[HSE06] t-ZrO2, point defect S_{O} (remark: the host's gap may be too narrow): transition level above valence band (+2/0) = 2.63 eV, transition level below conduction band (+2/0) = 3.11 eV
[HSE06] ordered Hf0.5Zr0.5O2 [Pc, No. 7], (Si_{Hf} + V_{O}) complex, ordered alloy, ground-state structure in each charge state (remark: not checked against measurements): transition level above valence band (0/-1) = 4.76 eV, pressure coefficient of the transition level's height above the valence band (0/-1) = -14 meV/GPa, pressure coefficient of the transition level's depth below the conduction band (0/-1) = 25 meV/GPa
[HSE06] HfO2 [Pca21], Mo on Hf's site (remark: less sure for a partly filled d or f shell; a charge may not be stable; the host's gap may be too narrow): transition level above valence band (-1/-2) = 5.38 eV, transition level below conduction band (-1/-2) = 0.70 eV, transition level above valence band (-2/-3) = 5.44 eV, transition level below conduction band (-2/-3) = 0.63 eV, transition level above valence band (-3/-4) = 5.55 eV, transition level below conduction band (-3/-4) = 0.52 eV
[HSE06] C-type Y2O3, point defect Si_{Y}, ground-state structure at each charge state q (remark: not checked against measurements): transition level above valence band (+1/-1) = 4.69 eV, pressure coefficient of the transition level's height above the valence band (+1/-1) = 37 meV/GPa, pressure coefficient of the transition level's depth below the conduction band (+1/-1) = -8 meV/GPa
[HSE06] zinc-blende GaP [F-43m, No. 216], point defect F_{i} (remark: a lower state may be missing; this method missed its lab check): transition level above valence band (+1/-1) = 0.58 eV, transition level below conduction band (+1/-1) = 1.68 eV
[r2SCAN+rVV10+SOC] scandium ad-atom on a single freestanding sheet of 2H-phase WSe2 (remark: the same atoms are lower as another defect; such values missed their lab check): transition level above valence band (+1/0) = 0.75 eV, transition level below conduction band (+1/0) = 0.66 eV, transition level relative to the vacuum level (+1/0) = -4.34 eV, transition level above valence band (0/-1) = 1.89 eV, transition level below conduction band (0/-1) = -0.47 eV, transition level relative to the vacuum level (0/-1) = -3.20 eV
[dielectric-dependent range-separated hybrid r2SCAN] free-standing 2H-MoSe2 monolayer with Cu at the Mo site (remark: the defect holds the carrier little better than the perfect sheet does; a charge is only barely stable; such values missed their lab check): transition level above valence band (-1/-2) = 2.36 eV, transition level below conduction band (-1/-2) = 0.07 eV, transition level relative to the vacuum level (-1/-2) = -3.62 eV
[r2SCAN] N on O's site in amorphous In-Zn oxide (In:Zn = 1:1), at an O site originally bonded to Zn at 1.92 Å, Zn at 1.96 Å, Zn at 2.04 Å, In at 2.21 Å (remark: a learned potential made the glass; not checked against measurements, and a related check on crystals missed; one site in one model; includes a lasting rearrangement of the glass; in a larger cell the conduction band may take its electrons): transition level above valence band (+1/-1) = 0.88 eV
[G₀W₀@r2SCAN + r2SCAN relaxation energies] YAl3N4 [Cm, No. 8], point defect F_{i}, alloy with an ordered atomic arrangement (remark: a lower state may be missing; the guest may have taken a host atom's site; the host's gap may be too narrow; not converged with the cell's size; not checked against measurements): transition level above valence band (+2/+1) = 0.78 eV, transition level above valence band (+1/-1) = 1.73 eV
[HSE06] tetragonal MgF2, point defect Zr_{Mg} (remark: less sure for a partly filled d or f shell; the host's gap may be too narrow): transition level above valence band (+2/+1) = 5.34 eV, transition level below conduction band (+2/+1) = 4.12 eV, transition level above valence band (+1/0) = 7.91 eV, transition level below conduction band (+1/0) = 1.55 eV
[HSE06] interstitial oxygen in amorphous gallium zinc oxide (Ga:Zn = 5:1), peroxide site, bond lengths at q = 0: O(1)–Ga 1.88 Å, O(1)–Zn 2.33 Å, O(2)–Ga 1.96 Å, O(2)–Zn 2.05 Å (remark: a learned potential made the glass; not checked against measurements, and a related check on crystals missed; one site in one model): transition level above valence band (0/-2) = 2.06 eV
[HSE06] α-quartz SiO2 [P3221], Hg on Si's site, in its lowest form at each charge (remark: a doubtful state; not checked against measurements): transition level above valence band (0/-1) = 3.19 eV
[HSE06] O_Sn point defect in suspended monolayer SnO (remark: the same atoms are lower as another defect; such values missed their lab check): transition level above valence band (+1/0) = 0.23 eV, transition level below conduction band (+1/0) = 3.76 eV, transition level relative to the vacuum level (+1/0) = -5.87 eV, transition level above valence band (0/-1) = 1.53 eV, transition level below conduction band (0/-1) = 2.46 eV, transition level relative to the vacuum level (0/-1) = -4.57 eV
[DD-r2SCAN] InGaZnO4 [P2/m, No. 10], (Al_{Zn} + O_{i}) complex, no cation disorder, lowest-energy defect geometry at each charge (remark: not checked against measurements): transition level above valence band (+1/-1) = 2.46 eV, pressure coefficient of the transition level's height above the valence band (+1/-1) = -15 meV/GPa, pressure coefficient of the transition level's depth below the conduction band (+1/-1) = 38 meV/GPa
[r2SCAN] hexagonal La2O3 [P-3m1], interstitial H next to interstitial O, in its lowest form at each charge (remark: the same atoms are lower as another defect; the pair may not be bound; one charge would lose its carrier to a band; not checked against measurements): transition level above valence band (+2/+1) = -0.12 eV, pressure coefficient of the transition level's height above the valence band (+2/+1) = -14 meV/GPa, pressure coefficient of the transition level's depth below the conduction band (+2/+1) = 16 meV/GPa
[r2SCAN] β-Si3N4, (B_{Si} + H_{i}) complex, total magnetic moment 1 μB for q = -1 and 0 μB for q = -2, metastable configuration at q = -2 (remark: one charge is never the lowest (negative U); it has rearranged away from the named sites; the pair isn't bound at some charges; this method missed its lab check): transition level above valence band (-1/-2) = 2.66 eV, transition level below conduction band (-1/-2) = 2.33 eV
[r2SCAN+rVV10] La on Mo's site in free-standing monolayer 2H-MoS2 (remark: such values missed their lab check): transition level above valence band (+1/0) = -0.08 eV, transition level below conduction band (+1/0) = 1.85 eV, transition level relative to the vacuum level (+1/0) = -6.24 eV, transition level above valence band (0/-1) = 0.84 eV, transition level below conduction band (0/-1) = 0.93 eV, transition level relative to the vacuum level (0/-1) = -5.32 eV
[r2SCAN with HSE06 band edges] zinc-blende ZnSe, point defect Si_{i} (remark: a lower state may be missing; the guest may have taken a host atom's site; an unsure finite-size correction; the host's gap may be too narrow): transition level above valence band (+4/+2) = 0.55 eV, transition level below conduction band (+4/+2) = 1.87 eV
[r2SCAN with HSE06 band edges] α-Ge, point defect Ba_{Ge} (remark: an unsure finite-size correction; a charge may not be stable; not converged with the cell's size; spin-orbit coupling matters here, and is left out; this method missed its lab check): transition level above valence band (-1/-2) = 0.54 eV, transition level below conduction band (-1/-2) = 0.22 eV
[HSE06] alpha-Al2O3, point defect Ta_{i} (remark: a lower state may be missing; the guest may have taken a host atom's site; spin-orbit coupling matters here, and is left out; less sure for a partly filled d or f shell; the host's gap may be too narrow; this method missed its lab check): transition level above valence band (+4/+3) = 4.29 eV, transition level below conduction band (+4/+3) = 3.82 eV
[DD-RSH-CAM] alpha-As2Se3, point defect Sn_{As}, 4e position, CN = 3 (Se), average neighbour distance 2.42 Å (remark: a charge may not be stable; this method missed its lab check): transition level above valence band (+1/0) = 0.81 eV, transition level below conduction band (+1/0) = 1.37 eV, transition level above valence band (0/-1) = 0.92 eV, transition level below conduction band (0/-1) = 1.27 eV
[dielectric-dependent range-separated hybrid r2SCAN] Se adatom on a freestanding 1T-phase HfSe2 monolayer (remark: such values missed their lab check): transition level above valence band (0/-2) = 1.75 eV, transition level below conduction band (0/-2) = 0.30 eV, transition level relative to the vacuum level (0/-2) = -4.74 eV
[PBEsol on r2SCAN geometries] single Mo atom inserted into the a-Si:H network at 10 at.% H, averaged over the lowest-energy site in each cell (remark: not checked against measurements; a learned potential made the glass; this method may prefer other sites): transition level above valence band (+1/0) = 0.51 eV
[r2SCAN+rVV10] free-standing puckered SnSe ML with Sn at one Se site (remark: an unsure charge correction; such values missed their lab check): transition level above valence band (+2/0) = 0.13 eV, transition level below conduction band (+2/0) = 1.26 eV, transition level relative to the vacuum level (+2/0) = -4.53 eV